Simulation summary

When Rh2CoAl3 (P4/mmm, #123) is calculated with r2SCAN+rVV10, the electronic density of states near the Fermi level (within about 0.2 eV) is 0.227 states/eV per atom, the spin polarization near E_F is 42.03 % and the maximum spin magnetic moment on a single atom is 0.672 μB.

We ran r2SCAN+D3(BJ) on 1T-VS2 and found that its electronic density of states near the Fermi level (within about 0.2 eV) is 0.329 states/eV per atom, its Fermi-surface average of v_F is 1.527 10⁵ m/s, its spin polarization near E_F is 67.85 % and its maximum spin magnetic moment on a single atom is 1.089 μB.

When Ti2N (Cmcm) is calculated with DFT (LDA), the electronic density of states near the Fermi level (within about 0.2 eV) is 0.490 states/eV per atom.

When SbBN2 (P-4m2) (on the lattice of AlBN2) is calculated with DFT (r2SCAN), the electronic density of states near the Fermi level (within about 0.2 eV) is 0.337 states/eV per atom and the Fermi-surface average of v_F is 4.204 10⁵ m/s.

When BiInSb2Se6 (Imm2) is calculated with rSCAN (remark: doubtful), the electronic density of states near the Fermi level (within about 0.2 eV) is 0.408 states/eV per atom.

We ran hybrid DFT (HSE06) on Sr2Ag (I4/mcm, #140) and found that its electronic density of states near the Fermi level (within about 0.2 eV) is 0.727 states/eV per atom.

We ran DFT (r2SCAN) on TiAu4 (I4/m, #87) (uniaxially strained by +0.75% along [100]) and found that its electronic density of states near the Fermi level (within about 0.2 eV) is 0.643 states/eV per atom, its strain energy E_s is 0.221 meV atom⁻¹ and its uniaxial stress (tension positive) is 0.607 GPa.

When LaPdGaAl (R3m, #160) is calculated with HISS, the electronic density of states near the Fermi level (within about 0.2 eV) is 0.426 states/eV per atom and the Fermi-surface average of v_F is 5.620 10⁵ m/s.